Computed values

AlNbO<sub>3</sub>(010) (#31); r2SCAN meta-GGA; ionization potential 6.93 eV